{"formula": "a-In–Ga–Zn–O with cation ratio In:Ga:Zn = 2:1:3", "case": "O atom (bonded to 2 In and 1 Zn; 3.12 Å from the defect) at an O vacancy (charge +2; the missing O was bonded to 2 In and 1 Zn; nearest metals Zn at 2.1 Å, In at 2.4 Å, In at 2.8 Å, Zn at 3.1 Å and Zn at 3.1 Å)", "xc": "r²SCAN", "remark": "not checked against measurements; a learned potential made the glass; includes a lasting rearrangement of the glass; without the cell's charged background, about 0.2 eV higher per unit of positive charge; with the core hole its sign may differ", "O 1s binding energy shift in the initial-state approximation, relative to the O mean in the pristine film [eV]": 0.52, "defect-induced initial-state shift in the O 1s binding energy of the same atom [eV]": 0.28}
{"formula": "amorphous InGaZnO4 of low density (4.75 g/cm³)", "case": "O atom (neighbours Zn at 1.89 Å (which has 3 O), Zn at 1.96 Å (4 O), Zn at 2.00 Å (4 O), Zn at 2.04 Å (4 O); 2.74 Å from the defect) at an O vacancy (charge +2; the missing O was bonded to 1 In and 3 Zn; nearest metals Zn at 2.0 Å, Zn at 2.5 Å, In at 2.5 Å, Zn at 2.9 Å and Zn at 3.2 Å)", "xc": "r²SCAN", "remark": "not checked against measurements; a learned potential made the glass; without the cell's charged background, about 0.2 eV higher per unit of positive charge; with the core hole its sign may differ", "O 1s binding energy shift in the initial-state approximation, relative to the O mean in the pristine film [eV]": 0.26, "defect-induced initial-state shift in the O 1s binding energy of the same atom [eV]": 0.35}
{"formula": "amorphous In-Ga-Zn oxide (In:Ga:Zn = 10:1:1)", "case": "O atom (bonded to 2 In and 1 Ga; 2.96 Å from the defect) at an O vacancy holding two H (charge 0; as two H on metals; the missing O was bonded to 2 In and 1 Ga; nearest metals In at 1.8 Å, In at 2.1 Å, Ga at 2.9 Å, In at 3.2 Å and In at 3.5 Å)", "xc": "r²SCAN", "remark": "not checked against measurements; a learned potential made the glass; with the core hole its sign may differ", "O 1s binding energy shift in the initial-state approximation, relative to the O mean in the pristine film [eV]": -0.07, "defect-induced initial-state shift in the O 1s binding energy of the same atom [eV]": -0.12}
{"formula": "a-In–Ga–Zn–O with cation ratio In:Ga:Zn = 3:1:2", "case": "O atom (bonded to 3 In and 1 Ga; 3.83 Å from the defect) at an O vacancy holding two H (charge +2; as one H on metal and a hydroxyl; the missing O was bonded to 1 In and 2 Zn; nearest metals Zn at 1.9 Å, Zn at 2.0 Å, In at 2.1 Å, In at 3.3 Å and Ga at 3.4 Å)", "xc": "r²SCAN", "remark": "not checked against measurements; a learned potential made the glass; without the cell's charged background, about 0.2 eV higher per unit of positive charge; with the core hole its sign may differ", "O 1s binding energy shift in the initial-state approximation, relative to the O mean in the pristine film [eV]": 0.01, "defect-induced initial-state shift in the O 1s binding energy of the same atom [eV]": 0.05}